GGA-PBE gives HfZrWN3 (space group #156) an energy of formation of -1.08 eV per atom.